PBE+D3(BJ) predicts that In2B4N3P3 (space group Cm) (remark: doubtful: it includes the strain energy of another functional's geometry) has a formation energy of -0.09 eV/atom.

PBE+D3(BJ) predicts that ReMoW<sub>2</sub>S<sub>8</sub> (space group Pm) has a formation energy of -0.74 eV/atom.

PBE+D3 predicts that GaIn<sub>3</sub>Te<sub>2</sub>Se<sub>2</sub> (space group P3m1) (remark: doubtful: it includes the strain energy of another functional's geometry) has a formation energy of -0.42 eV/atom.

TPSS gives AlHfC<sub>2</sub> (space group P4/mmm) a formation energy of -0.21 eV/atom.

GGA-PBE gives BaGeO<sub>2</sub>S (space group P4/mmm) a formation energy of -1.38 eV/atom.

SevenNet-0 (machine-learned potential) predicts that cubic strontium chloride has a formation energy of -2.58 eV/atom. As measured, it has a formation enthalpy of -828.4 kJ/mol (298 K).

MACE-MPA-0 (machine-learned potential) predicts that Bi<sub>4</sub>AsO<sub>4</sub>Br (space group C2/m) has a formation energy of -1.01 eV/atom.

GGA-PBE predicts that AlGaInAs<sub>3</sub> (space group Cm) has a formation energy of -0.35 eV/atom.

SCAN predicts that ordered Na<sub>0.5</sub>Li<sub>0.5</sub>Si (space group Imm2) (remark: doubtful: it includes the strain energy of another functional's geometry) has a formation energy of 0.28 eV/atom.

GGA-PBEsol predicts that ordered InP<sub>0.8</sub>Sb<sub>0.2</sub> (space group I-4) has a formation energy of -0.16 eV/atom.

SevenNet-l3i5 (machine-learned potential) predicts that Ta<sub>2</sub>ZrHfO<sub>8</sub> (space group P-4m2) has a formation energy of -2.88 eV/atom.

PBE+U predicts that Sn<sub>3</sub>CrRb<sub>2</sub>O<sub>9</sub> (space group P6<sub>3</sub>/mmc) has a formation energy of -1.92 eV/atom.

r²SCAN gives Al<sub>2</sub>GaLuO<sub>6</sub> (space group C2/m) (remark: doubtful: it includes the strain energy of another functional's geometry) a formation energy of -3.04 eV/atom.

LDA gives ScGe2SbS5 (space group P3m1) (remark: doubtful: it includes the strain energy of another functional's geometry) a formation energy of -0.80 eV/atom.

rVV10 predicts that Mo2SSeTe2 (space group Cm, no. 8) has a formation energy of -0.45 eV/atom.

LDA predicts that NiRu<sub>3</sub>GeSi<sub>3</sub> (space group Pm) (remark: doubtful: it includes the strain energy of another functional's geometry) has a formation energy of -0.52 eV/atom.